Simulation summary

tetragonal Zr2LaKO6 [I-42m, tetragonal]; RPBE; calculated smallest direct gap: 3.821 eV
monoclinic W2Ta2CN [P2/m, monoclinic], ε_[100] = +1.5%, uniaxial; r2SCAN; longest distance from Ta to its first shell of neighbours: 2.166 Å; mean transverse strain: -0.583 %